Simulation summary

Within r2SCAN meta-GGA, a 2D sheet of HfS2 is found to have a directional harmonic mean hole mass ⟨1/mh*⟩⁻¹ of 0.270 mₑ.
monoclinic WO3 (space group P21/c) was studied in DFT (PBE) (remark: doubtful: the cell's symmetry or starting geometry may have kept it from a lower structure), where its directional harmonic mean hole mass ⟨1/mh*⟩⁻¹ equals 1.650 mₑ.
Within r2SCAN meta-GGA, KBiO2 (space group R-3m, No. 166) (at 7.5 GPa) (remark: doubtful) is found to have a directional harmonic mean hole mass ⟨1/mh*⟩⁻¹ of 1.995 mₑ.
ordered In0.75Al0.25N (space group Pm, No. 6) (-3% biaxial strain in the (001) plane) was studied in PBEsol+D3(BJ), where its directional harmonic mean hole mass ⟨1/mh*⟩⁻¹ equals 0.213 mₑ.
Within DFT (PBE), Pb2Si3C5 (space group R3m, No. 160) is found to have a directional harmonic mean hole mass ⟨1/mh*⟩⁻¹ of 0.437 mₑ.
BaTiSe2H2 (space group Pmm2, No. 25) was studied in DFT (PBE), where its directional harmonic mean hole mass ⟨1/mh*⟩⁻¹ equals 0.367 mₑ.
SiPCl (space group P1, No. 1) (+0.8% uniaxial strain along [001]) was studied in PBEsol+D3(BJ), where its directional harmonic mean hole mass ⟨1/mh*⟩⁻¹ equals 0.369 mₑ.
ordered Cs0.5Rb0.5Cl (space group P4/mmm, No. 123) (-1% biaxial strain in the (001) plane) was studied in RPBE (remark: doubtful), where its directional harmonic mean hole mass ⟨1/mh*⟩⁻¹ equals 1.693 mₑ.
SrScCuS3 (space group Cmcm) (on the lattice of SrLuCuS3) was studied in r2SCAN+rVV10, where its directional harmonic mean hole mass ⟨1/mh*⟩⁻¹ equals 0.679 mₑ.
AlB3N4 (space group Imm2, No. 44) was studied in PBE+D3 (remark: doubtful), where its directional harmonic mean hole mass ⟨1/mh*⟩⁻¹ equals 1.145 mₑ.
ordered In0.5Ga0.5S (space group R3m, No. 160) was studied in PBE+D3(BJ), where its directional harmonic mean hole mass ⟨1/mh*⟩⁻¹ equals 0.303 mₑ, its shear modulus (VRH average) equals 18.84 GPa, its VRH-averaged elastic modulus E equals 47.28 GPa, its elastic modulus C11 equals 89.96 GPa and its elastic modulus C12 equals 25.76 GPa.
cubic In2Ge2O7 (at 4 GPa) was studied in r2SCAN+D3(BJ) (remark: doubtful), where its directional harmonic mean hole mass ⟨1/mh*⟩⁻¹ equals 1.859 mₑ.
Cd4HfSnO8 (space group P2/m, No. 10) was studied in TPSS (remark: doubtful), where its directional harmonic mean hole mass ⟨1/mh*⟩⁻¹ equals 1.446 mₑ.
PbSiO3 (space group Pm-3m, No. 221) (-1.6% biaxial strain in the (111) plane) was studied in WC, where its directional harmonic mean hole mass ⟨1/mh*⟩⁻¹ equals 0.468 mₑ.
In4AlGaN6 (space group Cm, No. 8) was studied in LAK, where its directional harmonic mean hole mass ⟨1/mh*⟩⁻¹ equals 0.360 mₑ.
NaLiTa2O6 (space group R3) was studied in DFT (PBEsol), where its directional harmonic mean hole mass ⟨1/mh*⟩⁻¹ equals 2.323 mₑ, its shear modulus (VRH average) equals 81.83 GPa, its VRH-averaged elastic modulus E equals 200.4 GPa, its elastic modulus C11 equals 228.5 GPa and its elastic modulus C12 equals 45.75 GPa.